Calculated properties

| formula | symmetry | case | method | calculated energy band gap [eV] | experimental value |
|---|---|---|---|---|---|
| B2 VRu | Pm-3m | -3% biaxial (111) strain at constant perpendicular cell length | HSE | 0.00 | unstrained VRu (CsCl type, Pm-3m): band gap = 0 eV (a metal, no gap) |
| Mg6NiPtPd4 | I4/mmm | - | HSE | 0.00 | - |
| BaCo2C2 | I4/mmm | - | BLYP | 0.00 | - |
| PbGaAlS4 | P4/nbm | - | HSE | 2.54 | - |
| Zr2Al | I4/mcm | at the lattice parameters of Zr2Si | LDA | 0.00 | unstrained Zr2Al (phase not stated): band gap = 0 eV (metallic, no gap) |
| ordered Sr0.5Ca0.5O | R-3m | (11-20) in-plane biaxial strain of -4.5% | LDA (VWN) | 3.01 | - |
| β-cristobalite SiO2 | I-42d | (001) in-plane biaxial strain of +0.8% | r2SCANh | 7.38 | unstrained SiO2 (quartz, P3121): band gap = 9.0 eV (approximate) |
| Si2GeSn | P3m1 | -1% biaxial strain in the (10-10) plane | AM05 | 0.00 | - |